Simulation summary

Calculations on ZrNi9Si4 [I4/mcm] with DFT-r2SCAN yield a mass density of 7.41 g/cm3, a cohesive energy per atom of 5.24 eV atom⁻¹ and an electronic DOS g(E_F) of 0.655 per eV per atom.

Calculations on triclinic H2 O1 Si1 [P-1] with r²SCAN+D4 yield a mass density of 1.56 g/cm3 and a decomposition energy (negative if stable) of 59 meV atom⁻¹.

With DFT-r2SCAN, we obtain for monoclinic In1 Ir3 S6 [P2] a mass density of 8.60 g/cm3 and a cohesive energy per atom of 4.64 eV atom⁻¹.

With r²SCAN+U, we obtain for SrCeScO4 [Cmc21] a mass density of 5.47 g/cm3 and a decomposition energy (negative if stable) of 35 meV atom⁻¹.

With DFT-r2SCAN, we obtain for hexagonal Pt1 Si1 Th1 [P6_3/mmc] a mass density of 11.81 g/cm3, a decomposition energy (negative if stable) of 15 meV atom⁻¹, a cohesive energy per atom of 6.68 eV atom⁻¹ and an electronic DOS g(E_F) of 0.65 per eV per atom.

With r²SCAN+rVV10, we obtain for monoclinic Br8 Re1 Tc1 [P2] a mass density of 5.42 g/cm3, a decomposition energy (negative if stable) of 9 meV atom⁻¹ and a cohesive energy per atom of 3.12 eV atom⁻¹.

With r²SCAN+rVV10, we obtain for cubic Bi2 Mg3 [Pn-3m] (non-spin-polarized) a mass density of 5.33 g/cm3 and a cohesive energy per atom of 2.29 eV atom⁻¹. Experimentally, Bi2 Mg3 (P-3m1) has a density of 5.945 g/cm³ (298 K).

Calculations on tetragonal Bi [I4/mcm] with r²SCAN+rVV10 yield a mass density of 10.81 g/cm3, a decomposition energy (negative if stable) of 106 meV atom⁻¹, a cohesive energy per atom of 2.44 eV atom⁻¹ and an electronic DOS g(E_F) of 0.46 per eV per atom. Experimentally, Bi (R-3m) has a cohesive energy of 2.18 eV per atom (0 K). Experimentally, Bi (rhombohedral, R-3m) has a density of 9.8 g/cm³ (298 K).